First-principles data

According to r2SCAN+rVV10, PbF$_2$ (111) with a Pt (111) overlayer (remark: this method failed a lab check: a work of adhesion's change between two substrates) has a W$_{sep}$ of 0.820 J m⁻², a W$_{ad}$ (capped at 2γ_metal) of 0.821 J m⁻² and a θ$_c$ of 128 °.
According to r2SCAN+rVV10, Fm-3m Ag(111) on Pmmn Cu3Ge(001) has a W$_{sep}$ of 2.11 J m⁻², a shortest distance across the interface of 2.63 angstrom and a work function of Ag minus that of Cu$_3$Ge of -0.122 eV.
According to r2SCAN+rVV10, cubic ScPt (111)/MoSi2-type TaNi$_2$ (110) has a W$_{sep}$ of 3.63 J m⁻², a shortest distance across the interface of 2.49 angstrom and a work function of ScPt minus that of TaNi$_2$ of -0.522 eV.
At the r2SCAN+rVV10 level, monoclinic ZrTe$_3$ (10$\bar{1}$)/cubic AlP (110) (remark: this method failed a lab check: work of separation) shows a W$_{sep}$ of 0.947 J m⁻².
At the r2SCAN+rVV10 level, cubic SrO (100)/cubic TiPtGe (100) shows a W$_{sep}$ of 1.28 J m⁻², a shortest distance across the interface of 1.90 angstrom and a dipole potential step across the interface of -3.35 eV.
According to r2SCAN+rVV10, Sn-terminated Ti$_2$SnC (0001) with a Bi (0001) overlayer has a W$_{sep}$ of 0.670 J m⁻², a θ$_c$ of 0 ° and a film–substrate separation of 2.91 angstrom.
At the r2SCAN+rVV10 level, rhombohedral CuInO$_2$ (01$\bar{1}$2)/tetragonal SnO$_2$ (100) shows a W$_{sep}$ of 1.55 J m⁻², a shortest distance across the interface of 1.86 angstrom and a dipole potential step across the interface of -1.63 eV.
According to r2SCAN+rVV10, I-42d CuInSe2(110) on Fd-3m Ge(110) has a W$_{sep}$ of 1.60 J m⁻², a shortest distance across the interface of 2.31 angstrom and a dipole potential step across the interface of -0.00486 eV.
According to r2SCAN+rVV10, cubic YP (100)/monoclinic Co$_2$Al$_9$ (001) has a W$_{sep}$ of 1.72 J m⁻², a shortest distance across the interface of 2.35 angstrom and a work function of YP minus that of Co$_2$Al$_9$ of -0.392 eV.
At the r2SCAN+rVV10 level, orthorhombic BaGeO$_3$ (001)/hexagonal BN (0001) shows a W$_{sep}$ of 0.387 J m⁻², a shortest distance across the interface of 1.57 angstrom and a dipole potential step across the interface of -0.859 eV.
According to r2SCAN+rVV10, bcc K (111)/zircon-type GdVO$_4$ (100) (remark: this method failed a lab check: work of separation) has a W$_{sep}$ of 0.818 J m⁻².
According to r2SCAN+rVV10, cubic CsH (100)/cubic Si (100), lattice match 2 has a W$_{sep}$ of 0.289 J m⁻², a shortest distance across the interface of 3.49 angstrom and a dipole potential step across the interface of -1.63 eV.
According to r2SCAN+rVV10, rhombohedral SrZrN$_2$ (10$\bar{1}$4)/tetragonal MgF$_2$ (100) has a W$_{sep}$ of 0.583 J m⁻², a shortest distance across the interface of 2.11 angstrom and a dipole potential step across the interface of -1.45 eV.
According to r2SCAN+rVV10, Bi$_2$O$_3$ ($\bar{1}$01) with a Pd (111) overlayer (remark: this method failed a lab check: a work of adhesion's change between two substrates) has a W$_{sep}$ of 1.21 J m⁻², a W$_{ad}$ (capped at 2γ_metal) of 1.21 J m⁻² and a θ$_c$ of 111 °.
According to r2SCAN+rVV10, cubic PbTe (100)/trigonal Te (10$\bar{1}$0) has a W$_{sep}$ of 0.367 J m⁻², a shortest distance across the interface of 3.36 angstrom and a dipole potential step across the interface of -0.0274 eV.
At the r2SCAN+rVV10 level, Cr(110) on C-ended WC(0001) (tungsten carbide structure) shows a W$_{sep}$ of 7.33 J m⁻², a W$_{ad}$ (capped at 2γ_metal) of 6.27 J m⁻², a θ$_c$ of 0 ° and a film–substrate separation of 1.29 angstrom.
According to r2SCAN+rVV10, rhombohedral RbNdSe$_2$ (0001)/orthorhombic La$_3$TaO$_7$ (110) has a W$_{sep}$ of 1.12 J m⁻², a shortest distance across the interface of 2.53 angstrom and a dipole potential step across the interface of -1.68 eV.
According to r2SCAN+rVV10, trigonal SrMg$_2$Bi$_2$ (0001)/orthorhombic CaBr$_2$ (110) has a W$_{sep}$ of 0.261 J m⁻², a shortest distance across the interface of 2.70 angstrom and a dipole potential step across the interface of 0.283 eV.
According to r2SCAN+rVV10, half-Heusler ThNiSn (110)/orthorhombic Sb$_2$Se$_3$ (100) has a W$_{sep}$ of 1.59 J m⁻², a shortest distance across the interface of 2.45 angstrom and a dipole potential step across the interface of -0.926 eV.
At the r2SCAN+rVV10 level, C2/m TaSb2(001) on R-3m RbNdS2(0001) (remark: this method failed a lab check: work of separation) shows a W$_{sep}$ of 0.273 J m⁻².
At the r2SCAN+rVV10 level, Pmmn TaNi3(100) on Cmce Ga(100) shows a W$_{sep}$ of 3.19 J m⁻², a shortest distance across the interface of 2.37 angstrom and a work function of TaNi$_3$ minus that of Ga of 0.526 eV.
According to r2SCAN+rVV10, hexagonal Zr (0001)/hexagonal TaSi$_2$ (0001) has a W$_{sep}$ of 4.44 J m⁻², a shortest distance across the interface of 2.53 angstrom and a work function of Zr minus that of TaSi$_2$ of 0.156 eV.
At the r2SCAN+rVV10 level, trigonal Pr$_2$O$_3$ (01$\bar{1}$1)/monoclinic TaON (100) shows a W$_{sep}$ of 1.91 J m⁻², a shortest distance across the interface of 1.85 angstrom and a dipole potential step across the interface of -1.89 eV.
According to r2SCAN+rVV10, Aea2 Si2CN4(100) on F-43m ScNiSb(110) has a W$_{sep}$ of 1.39 J m⁻², a shortest distance across the interface of 2.04 angstrom and a dipole potential step across the interface of 1.02 eV.
According to r2SCAN+rVV10, Fdd2 Y3Ge5(010) on Pnma NiSi(001) has a W$_{sep}$ of 2.36 J m⁻², a shortest distance across the interface of 2.37 angstrom and a work function of Y$_3$Ge$_5$ minus that of NiSi of -0.943 eV.
According to r2SCAN+rVV10, P42/nmc HfO2(001) on R-3 MgTiO3(10-14), fit 3 has a W$_{sep}$ of 1.77 J m⁻², a shortest distance across the interface of 1.90 angstrom and a dipole potential step across the interface of 0.290 eV.
According to r2SCAN+rVV10, R-3m LiRhO2(10-14) on Fm-3m MgS(100), fit 2 has a W$_{sep}$ of 1.11 J m⁻², a shortest distance across the interface of 2.07 angstrom and a dipole potential step across the interface of -0.383 eV.
At the r2SCAN+rVV10 level, cubic ZrOS (100)/monoclinic Li$_3$TaO$_4$ (001) shows a W$_{sep}$ of 1.73 J m⁻², a shortest distance across the interface of 1.98 angstrom and a dipole potential step across the interface of 0.298 eV.
At the r2SCAN+rVV10 level, cubic LaRh$_2$ (100)/cubic LuMg (100) shows a W$_{sep}$ of 4.03 J m⁻², a shortest distance across the interface of 2.55 angstrom and a work function of LaRh$_2$ minus that of LuMg of 0.660 eV.
According to r2SCAN+rVV10, hexagonal Ru (10$\bar{1}$1)/hcp Os (10$\bar{1}$1), lattice match 3 has a W$_{sep}$ of 7.75 J m⁻², a shortest distance across the interface of 2.64 angstrom and a work function of Ru minus that of Os of -0.362 eV.
According to r2SCAN+rVV10, quartz-type SiO$_2$ (0001) with a Cu (111) overlayer (remark: this method failed a lab check: a work of adhesion's change between two substrates) has a W$_{sep}$ of 0.320 J m⁻², a W$_{ad}$ (capped at 2γ_metal) of 0.317 J m⁻² and a θ$_c$ of 146 °. Experimentally, Cu on SiO2 has a work of adhesion of 1.44 J/m² (1273 K, solid metal, contact angle).
According to r2SCAN+rVV10, R-3 ZnGeO3(0001) on F-43m CdS(111)A has a W$_{sep}$ of 1.04 J m⁻², a shortest distance across the interface of 2.30 angstrom and a dipole potential step across the interface of 0.0478 eV.